Simulation summary

| Formula | System | Theory | Remark | Result |
|---|---|---|---|---|
| perovskite SrTiO3 with 2 Zr for Ti in 8 formula units | one quasi-random cell, stress-free, space group Cc, pseudocubic axes a ≤ b ≤ c, single domain at 0 K and fixed strain | r2SCAN+rVV10 with PBEsol's Born charges and ε∞ | this method missed its lab check; a very soft mode makes the permittivity uncertain along one axis; functionals disagree over twofold along one direction; the cell is polar, so this may be a frozen ferroelectric's response; omits the quantum motion that keeps real SrTiO3 non-polar | ⟨ε_s⟩ 150; zero-frequency relative permittivity along a 200; static permittivity in the b direction 200; zero-frequency relative permittivity for E ∥ c 50.1 |
| tetragonal (P42/nmc) ZrO2 with Al on 6.25% of the cation sites, Si on 3.12% of the cation sites and compensating vacancies on 1.56% of the O sites | stress-free, one quasi-random Zr29Al2SiO63 cell | DFT (LDA) | the same calculation in r2SCAN+rVV10 missed its lab check; the cell is held, and may deform if free | mean static dielectric constant at fixed strain 33.8; smallest principal value of ε_r^S (static) 25.5; intermediate principal value of the clamped static dielectric tensor 34.3; largest principal low-frequency dielectric constant, clamped (fixed strain) 41.7 |
| polar orthorhombic (Pca21) HfO2 with Si on 6.25% of the cation sites | stress-free, one quasi-random Hf30Si2O64 cell | r2SCAN+rVV10 | - | mean static dielectric constant at fixed strain 23.5; static dielectric constant for E ∥ a (long axis), clamped cell 18.5; clamped static relative permittivity along b 25.9; static relative permittivity ε_r along the polar c-axis at constant strain 26.1 |
| Si-doped t-ZrO2 (P42/nmc, 6.25% Si on cation sites) | clamped to the polar phase's (111) plane at +3% biaxial strain, in its own lowest orientation, one quasi-random Zr30Si2O64 cell | DFT-PBEsol | the same calculation in r2SCAN+rVV10 missed its lab check; the tetragonal cell is distorted, and is tetragonal only on average | mean static dielectric constant at fixed strain 30.2; strain-clamped static relative permittivity normal to the film, c axis at about 55° to the normal 23.9; smallest principal value of ε_r^S (static) 22.0; intermediate principal value of the clamped static dielectric tensor 27.8; largest principal low-frequency dielectric constant, clamped (fixed strain) 40.7 |
| monoclinic (P21/c) ZrO2 with Ge on 6.25% of the cation sites and uncompensated vacancies on 1.56% of the O sites | stress-free, one quasi-random Zr30Ge2O63 cell | DFT-PBEsol | not checked against measurements | mean static dielectric constant at fixed strain 20.5; average high-frequency dielectric constant ε_∞ 5.34; smallest principal value of ε_r^S (static) 17.4; intermediate principal value of the clamped static dielectric tensor 21.0; largest principal low-frequency dielectric constant, clamped (fixed strain) 23.0 |
| polar orthorhombic (Pca21) Hf0.5Zr0.5O2 | (001) film at -2% biaxial strain, one quasi-random Hf16Zr16O64 cell | DFT-PBEsol | not checked against measurements | mean static dielectric constant at fixed strain 22.6; low-frequency dielectric constant along the growth direction at constant strain 23.7; average high-frequency dielectric constant ε_∞ 5.34; static dielectric constant for E ∥ a (long axis), clamped cell 19.8; clamped static relative permittivity along b 24.2; static relative permittivity ε_r along the polar c-axis at constant strain 23.7 |
| perovskite cell of 4 SrTiO3 units with 1 of its titanium atoms replaced by carbon | stress-free, space group P1, pseudocubic axes a ≤ b ≤ c, single domain at 0 K and fixed strain | r2SCAN+rVV10 with PBEsol's Born charges and ε∞ | this method missed its lab check; the cell is polar, so this may be a frozen ferroelectric's response; omits the quantum motion that keeps real SrTiO3 non-polar | ⟨ε_s⟩ 52.3; zero-frequency relative permittivity along a 32.8; static permittivity in the b direction 52.6; zero-frequency relative permittivity for E ∥ c 71.7 |
| Sc-substituted m-phase HfO2 (P21/c) with a Sc cation fraction of 12.5% and a compensating O-vacancy fraction of 3.12% | clamped to the polar phase's (001) plane at +2% biaxial strain, in its own lowest orientation, one quasi-random Hf28Sc4O62 cell | r2SCAN+rVV10 | not checked against measurements | mean static dielectric constant at fixed strain 16.8; clamped out-of-plane static permittivity, with the long and twofold axes both in the film plane 18.4; average high-frequency dielectric constant ε_∞ 4.49; smallest principal value of ε_r^S (static) 14.6; intermediate principal value of the clamped static dielectric tensor 17.3; largest principal low-frequency dielectric constant, clamped (fixed strain) 18.5 |
| Be-substituted m-phase HfO2 (P21/c) with a Be cation fraction of 3.12% and a compensating O-vacancy fraction of 1.56% | clamped to the polar phase's (001) plane at +2% biaxial strain, in its own lowest orientation, one quasi-random Hf31BeO63 cell | DFT (LDA) | not checked against measurements | mean static dielectric constant at fixed strain 17.1; clamped out-of-plane static permittivity, with the long and twofold axes both in the film plane 19.2; average high-frequency dielectric constant ε_∞ 4.89; smallest principal value of ε_r^S (static) 14.4; intermediate principal value of the clamped static dielectric tensor 17.7; largest principal low-frequency dielectric constant, clamped (fixed strain) 19.2 |
| zirconium-alloyed HfO2 in the tetragonal P42/nmc structure with the solute occupying 25% of cation positions and filling one by one the adjacent cation layers stacked along the a axis of the polar cell | stress-free, Hf24Zr8O64 cell | DFT-PBEsol | the same calculation in r2SCAN+rVV10 missed its lab check; functionals disagree widely | mean static dielectric constant at fixed strain 76.6; smallest principal value of ε_r^S (static) 18.3; intermediate principal value of the clamped static dielectric tensor 103.3; largest principal low-frequency dielectric constant, clamped (fixed strain) 108.1 |
| MgO (rock salt) | (001) film at +2% biaxial strain, space group I4/mmm, pseudocubic axes a ≤ b, single domain at 0 K and fixed strain | DFT (LDA) | not checked against measurements; r2SCAN+rVV10 misses the rise in permittivity seen in real (Be,Mg)O films | ⟨ε_s⟩ 10.7; total (electronic + ionic) out-of-plane dielectric constant 8.04; zero-frequency relative permittivity along a 12.0; static permittivity in the b direction 12.0; zero-frequency relative permittivity for E ∥ c 8.04 |
| perovskite cell of 4 SrTiO3 units with 1 of its titanium atoms replaced by cerium | stress-free, space group P1, pseudocubic axes a ≤ b ≤ c, single domain at 0 K and fixed strain | r2SCAN+rVV10 with PBEsol's Born charges and ε∞ | this method missed its lab check; the cell is polar, so this may be a frozen ferroelectric's response; omits the quantum motion that keeps real SrTiO3 non-polar | ⟨ε_s⟩ 46.8; zero-frequency relative permittivity along a 54.2; static permittivity in the b direction 55.6; zero-frequency relative permittivity for E ∥ c 30.6 |
| SrTiO3 perovskite | (111) film clamped to the lattice of SrRuO3, space group C2/c, pseudocubic axes a ≤ b ≤ c, single domain at 0 K and fixed strain | DFT (LDA) | the same calculation in r2SCAN+rVV10 missed its lab check; a very soft mode makes the permittivity uncertain normal to the film; functionals disagree over twofold along one direction; functionals disagree on whether it's polar; its symmetry isn't settled; omits the quantum motion that keeps real SrTiO3 non-polar | ⟨ε_s⟩ 3580; total (electronic + ionic) out-of-plane dielectric constant 9060; zero-frequency relative permittivity along a 3660; static permittivity in the b direction 3540; zero-frequency relative permittivity for E ∥ c 3540 |
| Pca2₁ HfO2 with 6.25% La on cation sites, compensated by vacancies on 1.56% of O sites | (001) film at +3% biaxial strain, one quasi-random Hf30La2O63 cell | DFT (LDA) | not checked against measurements | mean static dielectric constant at fixed strain 25.8; low-frequency dielectric constant along the growth direction at constant strain 25.9; average high-frequency dielectric constant ε_∞ 5.11; static dielectric constant for E ∥ a (long axis), clamped cell 22.0; clamped static relative permittivity along b 29.6; static relative permittivity ε_r along the polar c-axis at constant strain 25.9 |
| tetragonal (P42/nmc) Hf0.5Zr0.5O2 with Al on 3.12% of the cation sites and F on 1.56% of the anion sites | stress-free, one quasi-random Zr16Hf15AlO63F cell | DFT (LDA) | the same calculation in r2SCAN+rVV10 missed its lab check; functionals disagree widely | mean static dielectric constant at fixed strain 41.8; smallest principal value of ε_r^S (static) 20.3; intermediate principal value of the clamped static dielectric tensor 50.6; largest principal low-frequency dielectric constant, clamped (fixed strain) 54.4 |
| Al-substituted rutile TiO2 (16-f.u. supercell, 2 Al_Ti, 1 oxygen vacancy) | lowest arrangement found, (101) film at -2% biaxial strain, space group P1, the ideal rutile cell's axes, single domain at 0 K and fixed strain | DFT-PBEsol | the same calculation in r2SCAN+rVV10 missed its lab check; the rutile cell can't hold a distortion that may lower it; a very soft mode makes the permittivity uncertain normal to the film; functionals disagree over twofold along one direction; for one orientation of the dopants; the cell is polar, so this may be a frozen ferroelectric's response; undoped rutile TiO2 comes out much too soft | ⟨ε_s⟩ 313; total (electronic + ionic) out-of-plane dielectric constant 660; zero-frequency relative permittivity along a 106; static permittivity in the b direction 91.0; zero-frequency relative permittivity for E ∥ c 740 |
| polar Pca2₁ phase of HfO2 with 6.25 cat.% Sn | (111) film at -2% biaxial strain, one quasi-random Hf30Sn2O64 cell | DFT-PBEsol | not checked against measurements | mean static dielectric constant at fixed strain 20.9; low-frequency dielectric constant along the growth direction at constant strain 22.3; average high-frequency dielectric constant ε_∞ 5.15; static dielectric constant for E ∥ a (long axis), clamped cell 18.7; clamped static relative permittivity along b 22.5; static relative permittivity ε_r along the polar c-axis at constant strain 21.4 |
| Zr-substituted anatase TiO2 (6 Zr on Ti sites per 8 formula units) | one quasi-random cell, stress-free, space group P-1, the ideal anatase cell's axes a ≤ b, single domain at 0 K and fixed strain | r2SCAN+rVV10 with PBEsol's Born charges and ε∞ | this method missed its lab check | ⟨ε_s⟩ 22.3; zero-frequency relative permittivity along a 24.0; static permittivity in the b direction 26.4; zero-frequency relative permittivity for E ∥ c 16.3 |
| monoclinic (P21/c) HfO2 with N on 3.12% of the anion sites and compensating vacancies on 1.56% of the O sites | clamped to the polar phase's (111) plane at +2% biaxial strain, in its own lowest orientation, Hf32O61N2 cell | DFT-r2SCAN | not checked against measurements | mean static dielectric constant at fixed strain 18.6; static permittivity normal to the film at fixed strain, with its long axis at about 55° to the film's normal, its twofold axis at about 55° to the film's normal and the normal within its obtuse angle 19.2; average high-frequency dielectric constant ε_∞ 4.74; smallest principal value of ε_r^S (static) 15.5; intermediate principal value of the clamped static dielectric tensor 19.6; largest principal low-frequency dielectric constant, clamped (fixed strain) 20.6 |
| tetragonal (P42/nmc) ZrO2 with Ti on 6.25% of the cation sites | clamped to the polar phase's (111) plane at 0% biaxial strain, in its own lowest orientation, one quasi-random Zr30Ti2O64 cell | DFT-PBEsol | the same calculation in r2SCAN+rVV10 missed its lab check | mean static dielectric constant at fixed strain 57.7; strain-clamped static relative permittivity normal to the film, c axis at about 55° to the normal 40.6; smallest principal value of ε_r^S (static) 20.1; intermediate principal value of the clamped static dielectric tensor 48.9; largest principal low-frequency dielectric constant, clamped (fixed strain) 104.2 |
| Ti-doped t-ZrO2 (P42/nmc, 18.8% Ti on cation sites) | stress-free, one quasi-random Zr26Ti6O64 cell | DFT-HSE06 | the same calculation in r2SCAN+rVV10 missed its lab check; the tetragonal cell is distorted, and is tetragonal only on average | mean static dielectric constant at fixed strain 31.7; smallest principal value of ε_r^S (static) 19.3; intermediate principal value of the clamped static dielectric tensor 36.2; largest principal low-frequency dielectric constant, clamped (fixed strain) 39.5 |
| tetragonal ZrO2:Ba,Nb (P42/nmc, 3.12% Ba and 6.25% Nb relative to all cations) | stress-free, one quasi-random Zr29Nb2BaO64 cell | r2SCAN+rVV10 | this method missed its lab check; the tetragonal cell is distorted, and is tetragonal only on average; the cell is held, and may deform if free | mean static dielectric constant at fixed strain 45.7; smallest principal value of ε_r^S (static) 20.8; intermediate principal value of the clamped static dielectric tensor 54.7; largest principal low-frequency dielectric constant, clamped (fixed strain) 61.6 |
| Pca2₁ Hf0.5Zr0.5O2 with 6.25% Cd on cation sites, compensated by vacancies on 3.12% of O sites | stress-free, one quasi-random Hf15Zr15Cd2O62 cell | DFT (LDA) | - | mean static dielectric constant at fixed strain 22.6; static dielectric constant for E ∥ a (long axis), clamped cell 20.2; clamped static relative permittivity along b 23.5; static relative permittivity ε_r along the polar c-axis at constant strain 24.0 |
| Ca-substituted m-phase Hf0.5Zr0.5O2 (P21/c) with a Ca cation fraction of 3.12% and a compensating O-vacancy fraction of 1.56% | clamped to the polar phase's (001) plane at -1% biaxial strain, in its own lowest orientation, one quasi-random Zr16Hf15CaO63 cell | r2SCAN+rVV10 | not checked against measurements | mean static dielectric constant at fixed strain 17.8; static κ normal to the film at fixed strain, long axis out-of-plane, 2-fold axis in-plane 15.3; average high-frequency dielectric constant ε_∞ 4.70; smallest principal value of ε_r^S (static) 14.9; intermediate principal value of the clamped static dielectric tensor 18.9; largest principal low-frequency dielectric constant, clamped (fixed strain) 19.6 |
| monoclinic P21/c ZrO2 co-doped with Ga (12.5%) and Nb (12.5%) on the cation sublattice | stress-free, one quasi-random Zr24Ga4Nb4O64 cell | r2SCAN+rVV10 | - | mean static dielectric constant at fixed strain 21.7; smallest principal value of ε_r^S (static) 17.7; intermediate principal value of the clamped static dielectric tensor 22.4; largest principal low-frequency dielectric constant, clamped (fixed strain) 24.9 |
| polar orthorhombic (Pca21) ZrO2 with Y on 6.25% of the cation sites and Nb on 6.25% of the cation sites | stress-free, one quasi-random Zr28Y2Nb2O64 cell | DFT (LDA) | - | mean static dielectric constant at fixed strain 25.4; static dielectric constant for E ∥ a (long axis), clamped cell 21.9; clamped static relative permittivity along b 27.8; static relative permittivity ε_r along the polar c-axis at constant strain 26.4 |
| Pca2₁ ZrO2 with Sc on 3.12% and Nb on 3.12% of the cation sites | stress-free, one quasi-random Zr30ScNbO64 cell | DFT-r2SCAN | - | mean static dielectric constant at fixed strain 26.3; static dielectric constant for E ∥ a (long axis), clamped cell 22.2; clamped static relative permittivity along b 28.5; static relative permittivity ε_r along the polar c-axis at constant strain 28.3 |
| a (110) superlattice of rock-salt MgO and CaO | 3 and 1 cation planes in turn, stress-free, space group Pmmm, pseudocubic axes a ≤ b, single domain at 0 K and fixed strain | DFT-PBEsol | not checked against measurements; r2SCAN+rVV10 misses the rise in permittivity seen in real (Be,Mg)O films | ⟨ε_s⟩ 16.3; static dielectric constant perpendicular to the layers 13.3; zero-frequency relative permittivity along a 15.1; static permittivity in the b direction 15.1; zero-frequency relative permittivity for E ∥ c 18.6 |
| polar orthorhombic (Pca21) ZrO2 with Sr on 3.12% of the cation sites and compensating vacancies on 1.56% of the O sites | (001) film at 0% biaxial strain, one quasi-random Zr31SrO63 cell | DFT-PBEsol | not checked against measurements | mean static dielectric constant at fixed strain 26.5; low-frequency dielectric constant along the growth direction at constant strain 28.4; average high-frequency dielectric constant ε_∞ 5.44; static dielectric constant for E ∥ a (long axis), clamped cell 22.8; clamped static relative permittivity along b 28.2; static relative permittivity ε_r along the polar c-axis at constant strain 28.4 |
| monoclinic (P21/c) Hf0.5Zr0.5O2 with Ge on 6.25% of the cation sites and uncompensated vacancies on 3.12% of the O sites | stress-free, one quasi-random Hf15Zr15Ge2O62 cell | DFT (LDA) | not checked against measurements | mean static dielectric constant at fixed strain 19.2; average high-frequency dielectric constant ε_∞ 5.29; smallest principal value of ε_r^S (static) 16.6; intermediate principal value of the clamped static dielectric tensor 19.7; largest principal low-frequency dielectric constant, clamped (fixed strain) 21.2 |
| Ba-substituted m-phase ZrO2 (P21/c) with a Ba cation fraction of 6.25% and a compensating O-vacancy fraction of 3.12% | stress-free, one quasi-random Zr30Ba2O62 cell | DFT-PBEsol | - | mean static dielectric constant at fixed strain 21.3; smallest principal value of ε_r^S (static) 17.6; intermediate principal value of the clamped static dielectric tensor 23.0; largest principal low-frequency dielectric constant, clamped (fixed strain) 23.3 |
| tetragonal (P42/nmc) HfO2 with Al on 12.5% of the cation sites and compensating vacancies on 3.12% of the O sites | clamped to the polar phase's (111) plane at -2% biaxial strain, in its own lowest orientation, one quasi-random Hf28Al4O62 cell | r2SCAN+rVV10 | this method missed its lab check; the tetragonal cell is distorted, and is tetragonal only on average | mean static dielectric constant at fixed strain 23.1; strain-clamped static relative permittivity normal to the film, c axis at about 55° to the normal 24.3; smallest principal value of ε_r^S (static) 17.6; intermediate principal value of the clamped static dielectric tensor 24.5; largest principal low-frequency dielectric constant, clamped (fixed strain) 27.2 |